{"compound": "amorphous InGaZnO4 of low density (5.24 g/cm³)", "system": "Ga atom (neighbours O at 1.83, 1.89, 1.97, 1.99 and 2.02 Å; nearest metal Ga at 2.81 Å; 6.76 Å from the defect) at an O vacancy holding one H (charge 0; as H on metal; the missing O was bonded to 2 Ga and 1 Zn; nearest metals Zn at 1.8 Å, Ga at 2.0 Å, Ga at 2.8 Å, Ga at 3.7 Å and Ga at 4.0 Å)", "method": "LAK on r2SCAN geometries", "remark": "a learned potential made the glass; this form is never the stable one in HSE06", "s-orbital spin population in the atom's PAW sphere [electrons]": 0.003, "on-site p spin magnetisation within the PAW radius [electrons]": 0.001, "atomic d spin population ρ_d within the PAW radius [electrons]": 0.000}
{"compound": "4H-SiC", "system": "Fe in an interstitial position (Fe_i), 4H polytype, charge +2, atom: C with 4 Si at 1.92 to 1.95 Å and 1 Fe at 2.18 Å, 2.2 Å from the defect", "method": "r2SCAN ΔSCF", "remark": "such values missed their lab check", "C 1s BE shift referenced to the same crystallographic site in the pristine host [eV]": 1.46, "C 1s XPS chemical shift vs. the mean of all carbon sites in the defect-free crystal [eV]": 1.48, "initial-state term of ΔE_B(C 1s) (defective minus perfect crystal, same site) [eV]": 1.66, "ΔE_B(C 1s) due to final-state effects (vs. the same site in the pristine host) [eV]": -0.20}
{"compound": "Nb4N3", "space_group": "I4/mmm, no. 139", "system": "vacancy-mediated migration of Si, substituting for Nb, as a complex with a vacant Nb site", "method": "RPBE on r2SCAN geometries", "remark": "not checked against measurements; activation energies built on it missed their lab check", "migration barrier within the (001) plane [eV]": 3.72, "upper bound on the migration barrier for three-dimensional diffusion [eV]": 3.85, "highest transition-state energy among the impurity hops, referenced to the ground-state impurity–vacancy complex [eV]": 2.17}
{"compound": "clean Pt(111)", "system": "ordered monolayer of the thiol C6H5F9S (R-SH → RS* + ½ H2, R = 1H,1H,2H,2H-perfluorohexyl), 3 molecules/nm², 1 per cell", "method": "rev-vdW-DF2", "remark": "this kind of calculation missed its lab check; such changes were mostly too negative", "work-function modification Δϕ due to the coating [eV]": -0.92}
{"compound": "GaN", "system": "B replacing Ga adjacent to In replacing Ga (B_Ga–In_Ga), charge +1, spin 1/2, about C1 symmetry, nucleus: N with 4 Ga at 1.95 Å, 2.98 Å from the atom with the most spin", "method": "DD-PBE0 on HSE06 geometries", "¹⁴N isotropic hyperfine coupling constant [MHz]": 3.90, "dipolar hyperfine coupling T of ¹⁴N (A∥ = A_iso + 2T) [MHz]": 2.67, "¹⁴N quadrupole coupling constant e²qQ/h [MHz]": 0.23, "integrated spin magnetization in the atom's Voronoi volume [electrons]": 0.046}
{"compound": "gas-phase oxidative addition Ir(EtCp)(CO) + Si2H6 → Ir(EtCp)(SiH3)2(CO)", "method": "ωB97M-V//ωB97X-D3(BJ)", "remark": "this method missed its lab check on transition metals' reaction enthalpies; strong spin-orbit coupling is left out", "enthalpy of reaction at 298 K [kJ mol⁻¹]": -354.8, "free enthalpy of reaction Δ_rG at 100 °C and 1 bar [kJ mol⁻¹]": -281.4, "free enthalpy of reaction Δ_rG at 200 °C and 1 bar [kJ mol⁻¹]": -261.6, "free enthalpy of reaction Δ_rG at 300 °C and 1 bar [kJ mol⁻¹]": -241.9, "free enthalpy of reaction Δ_rG at 400 °C and 1 bar [kJ mol⁻¹]": -222.3}
{"compound": "MoN", "space_group": "Pnma, no. 62", "system": "Ir solute, element-rich limits at μ_i = μ_i(pure element) or where a vacancy formation energy reaches zero, other compounds neglected", "method": "r2SCAN", "remark": "this method missed its lab check; the perfect host can distort, which makes this less sure; this route is in doubt", "equilibrium E_a for Mo-vacancy-assisted diffusion from the ground-state site, Mo-rich [eV]": 3.16, "Q (V_Mo mechanism, equilibrium, N-rich, from the most stable site) [eV]": 2.13}
{"compound": "the reaction SiF3* → SiF2* + F* on Si-terminated HfSi(210) (axes b < c < a)", "method": "r2SCAN+rVV10//rev-vdW-DF2", "remark": "the same calculation in rev-vdW-DF2 missed its lab check", "activation energy from the adsorbed reactant [eV]": 0.38}